First-principles data

| Compound | Case | Functional | Remark | Core-level Zr 3d5/2 binding energy (from the vacuum level of the adsorbate-free surface, calibrated to one measured line) [eV] |
|---|---|---|---|---|
| clean monoclinic ZrO₂(1̄11) slab | surface Zr atom (bonded to 6 O, and to N of the adsorbate; 0.8 Å below the adsorbate-free surface's top heavy atom) beside intact adsorbed SiMe2(NMe2)2, at a coverage of 0.75/nm² | HSE06 ΔSCF on r²SCAN+rVV10 geometries | its lab check passed, but had no case like this; its calibration, in a metal, may not carry over; less sure for a transition metal in a compound | 186.62 |
| α-cristobalite SiO2(101) with 4.9 single silanols per nm² | Zr atom (in C7H12NOZr; bonded to O, N and 5 C, and to O of the surface) of the adsorbed product of the step O-Zr(C5H5)(NMe2)2* + H2O → O-Zr(C5H5)(NMe2)(OH)* + HNMe2 (earlier: ZrCp(NMe2)3 binds at O-H and loses NMe2 as HNMe2), coverage 0.61 per nm² | r²SCAN ΔSCF on r²SCAN+rVV10 geometries | its lab check passed, but had no case like this; its calibration, in a metal, may not carry over; the product may have lower forms; less sure for a transition metal in a compound | 186.86 |